Cr3Si-type Mo3Si by BLYP => density of states within about 0.4 eV of the Fermi level 0.493 states/eV per atom
RbK3Te2Br8I4 in Pm by DFT-PBEsol => energy of formation -1.1 eV/atom
ScRhAu2 in I-4m2 by PET-OMat-S (machine-learned potential) => volume 17 Å³/atom
TaNbSn(100) surface in I4mm, 8.8 Å thick film by DFT-PBEsol => calculated band gap 0.0 eV
Y3AsS2(10-10) surface in P-3m1, 10.2 Å thick film by r2SCAN+rVV10 => work function 3.4 eV
La4BiAs2Se in P2/m, W atom occupying a Bi lattice site (W_{Bi}), 1/4 substitution by DFT-PBEsol => density of states within about 0.4 eV of the Fermi level 0.341 states/eV per atom
Pd2AuSi4 in R-3m, Al atom occupying a Si lattice site (Al_{Si}) (7-fold site), 1/28 substitution by AM05 (remark: doubtful: it includes the strain energy of another functional's geometry) => substitution energy -0.5 eV
Zr6VTe2 in P-62m by DFT (LDA) => density of states within about 0.4 eV of the Fermi level 0.862 states/eV per atom
Mg2AgInSe4 in Cm by DFT-PBEsol => volume 27 Å³/atom
BaMg2AuAg(100) surface in I4mm, 8.9 Å thick film by r2SCAN+SOC => density of states within about 0.2 eV of the Fermi level 0.561 states/eV per atom
HfZn3Al2Ga in C2/m by DFT-HSE06 => longitudinal speed of sound in a polycrystal 4.898 km/s, transverse speed of sound in a polycrystal 2.901 km/s, elastic Debye temperature 363.3 K
Na5HCl4 in I4/mmm by DFT-HSE06 => volume 21 Å³/atom
Mg4Al8Ti4SO23 in P1 by MN15 => calculated widest gap near the Fermi level 5.736 eV, calculated gap between filled and empty levels 5.736 eV
Ti4InGa(110) surface in C2/m, 11.4 Å thick film by r2SCAN+SOC => work function 3.3 eV
NH4At in P-43m by SG4 (remark: doubtful: it includes the strain energy of another functional's geometry) => energy of formation -0.5 eV/atom
HfTiGe(001) surface in I4/mmm, 14.7 Å thick film by DFT-PBEsol => density of states within about 0.2 eV of the Fermi level 0.910 states/eV per atom